Calculations on a freestanding nanowire (growth direction [001], diameter 0.49 nm) of Cu3Al (space group Pmmn) (with the a axis shorter than b, 7 atoms per repeat, as Al2Cu5) with r²SCAN (remark: partly reconstructed from the ideal cut; magnetic here, unlike the bulk, perhaps spuriously; another spin state competes) yield a max. site magnetic moment of 0.05 μB, a lowest signed atom-resolved magnetic moment (positive along the largest moment) of 0.01 μB and a sum of local magnetic moments per 7-atom cell of 0.26 μB.

Calculations on cleavage fracture on a (111) plane decorated with Ni_Ir substitutional defects in Ir (space group Fm-3m) (3.91 Ni per nm² or 1 per 4 primitive cells of the plane, neutral cell, cut between atomic planes 2.22 Å apart) with r²SCAN (remark: r2SCAN probably overstates the clean faces' magnetism) yield a maximum local magnetic moment at large rigid separation of 1.00 μB.